First-principles data

At the DFT (r2SCAN) level, the (001) face of NaBeN (sodium beryllium nitride) (P4/nmm, no. 129) shows an E_vac − EF of 1.9 eV.